First-principles data

Within DFT-PBEsol, an atomically thin sheet of silicon phosphide (on the lattice of GeP) is found to have an electron affinity of 4.21 eV.